Computed values

When sphalerite-structure ZnO:Co (4.17 at.% of cations) (σ = 0, single SQS configuration, Zn$_{46}$Co$_2$O$_{48}$) is calculated with r2SCAN+rVV10, the mean Bader charge on Zn atoms is 1.28 e, the mean Bader charge on Co atoms is 1.28 e and the mean Bader charge on O atoms is -1.28 e.